r²SCAN gives a neutral Ge vacancy (site 2 of 4) in Sn3Ge2 (C2) (30-atom cell) a D(E) averaged from about 0.4 eV below to about 0.4 eV above EF of 0.241 states/eV per atom.
MS-B86bl predicts that palladium on the copper site (site 1 of 3) in trigonal AgCu₃Al₆ (#156) (sublattice concentration 1/12) has a D(E) averaged from about 0.4 eV below to about 0.4 eV above EF of 0.262 states/eV per atom.
HSE gives the (11-20) surface of BaScIrO6 (P312) (8.0 Å film) (remark: doubtful: it includes the strain energy of another functional's geometry) a surface energy per unit area of 0.49 J m⁻².
r²SCAN+SOC predicts that the (0001) D019 MoIr₃ surface (4.4 Å thin film) has a surface energy per unit area of 2.60 J m⁻².
HSE predicts that mercury on the zinc site in rhombohedral Mg₅Zn (#155) (sublattice concentration 1/8) (remark: doubtful) has a D(E) averaged from about 0.4 eV below to about 0.4 eV above EF of 0.283 states/eV per atom.
r²SCAN gives Mo substituting for Hf (12-fold site) in Hf5Te4 (I4/m) (10% Mo) a cell parameter a of 10.56 Å, a cell parameter along the c axis of 3.846 Å, an avg. dopant–NN distance (12 neighbors) of 3.035 Å and an atomic volume change ΔΩ/Ω0 of -1.452 %.
HSE12 predicts that Re substituting for Si in Zn2SiO4 (I-42d) (1 in 4) has a calculated widest DOS gap near the Fermi level EF of 3.141 eV, a calculated occupied-unoccupied gap of 1.177 eV, a net spin magnetization integrated over the cell of 1 Bohr magnetons and a maximum local spin moment of 0.523 Bohr magnetons. Experiment gives undoped Zn2SiO4 (willemite, R-3) a band gap of 5.4 eV.
PET-OMAD-S (machine-learned potential) predicts that InGa3AlP3As2 (C222) has a Voigt–Reuss–Hill shear modulus of 36.54 GPa, an isotropic Young's modulus in the Voigt–Reuss–Hill (VRH) scheme of 93.29 GPa, a highest zone-center phonon frequency of the computed cell of 381.3 1/cm, an In₄AlP₃As₂–Ga₄AlP₃As₂ mixing energy (I4̄m2 endmembers as reference) of 9.219 meV atom⁻¹, a ν_VRH of 0.277 and a Vickers hardness HV from an empirical formula of 5.518 GPa.
PET-OMAD-S (machine-learned potential) predicts that the (100) orthorhombic V₅Ge surface (#65) (10.3 Å thin film) has a surface energy per unit area of 2.35 J m⁻².
r²SCAN+rVV10 predicts that Ba2Pb (Pnma) has a mean atomic volume of 44.0 A^3/atom.
r²SCAN predicts that Pd substituting for In in rock-salt InP (Fm-3m) (1 in 16) has a D(E) averaged from about 0.4 eV below to about 0.4 eV above EF of 0.407 states/eV per atom.
r²SCAN gives Cs2Cu2Cd2Se3S (Cm) a mean atomic volume of 29.4 A^3/atom.